Within r2SCAN with a full core hole, an O atom (neighbours Ga at 1.87 Å (which has 4 O), Zn at 1.95 Å (4 O), Zn at 2.03 Å (5 O), Zn at 2.20 Å (5 O); 3.74 Å from the defect) at an O vacancy (charge +2; the missing O was bonded to 1 In, 1 Ga and 1 Zn; nearest metals Ga at 1.9 Å, In at 2.1 Å, Zn at 2.3 Å, Zn at 3.2 Å and Zn at 3.3 Å) in amorphous 1:1:4 indium-gallium-zinc oxide (broadened by 1 eV, energy scale aligned to the experimental peak of ZnO) (remark: not checked against measurements; a learned potential made the glass; includes a lasting rearrangement of the glass) is found to have an oxygen K-edge photoabsorption cross section at peak 1 of 2 of 1.49 Mb and a peak absorption cross section at the oxygen K edge (2nd peak out of 2) of 0.54 Mb.

Within r2SCAN with a full core hole, an O atom (of a hydroxyl; neighbours Ga at 1.88 Å (which has 4 O), Zn at 2.10 Å (5 O), Zn at 2.23 Å (5 O); H at 0.973 Å; 0.97 Å from the defect) at interstitial H (charge +1; as a hydroxyl; nearest metals Ga at 2.4 Å, Zn at 2.5 Å, Zn at 2.7 Å, Zn at 2.8 Å and Ga at 2.9 Å) in amorphous form of InGaZnO4 (broadened by 1 eV, energy scale aligned to the experimental peak of ZnO) (remark: not checked against measurements; a learned potential made the glass; includes a lasting rearrangement of the glass) is found to have an oxygen K-edge photoabsorption cross section at peak 1 of 2 of 1.95 Mb and a peak absorption cross section at the oxygen K edge (2nd peak out of 2) of 0.66 Mb.

Within LAK with a full core hole on r2SCAN geometries, an O atom (neighbours Ga at 1.86 Å (which has 4 O), Ga at 1.88 Å (4 O), In at 2.43 Å (6 O)) in amorphous In-Ga oxide (In:Ga = 3:1) (defect-free, quenched sample 2, 1 eV broadening, energy scale calibrated to ZnO's measured peak) (remark: not checked against measurements; a learned potential made the glass) is found to have an oxygen K-edge photoabsorption cross section at peak 1 of 2 of 1.13 Mb and a peak absorption cross section at the oxygen K edge (2nd peak out of 2) of 0.61 Mb.

Within r2SCAN with half a core hole, an O atom (neighbours Zn at 1.89 Å (which has 4 O), Zn at 1.93 Å (4 O), Zn at 2.04 Å (4 O), Zn at 2.40 Å (5 O)) in amorphous 1:1:2 indium-gallium-zinc oxide (quenched sample no. 2, free of defects, convolved with a 1 eV broadening function, energies calibrated on the observed peak of ZnO) (remark: not checked against measurements; a learned potential made the glass) is found to have an oxygen K-edge photoabsorption cross section at peak 1 of 2 of 1.41 Mb and a peak absorption cross section at the oxygen K edge (2nd peak out of 2) of 0.60 Mb.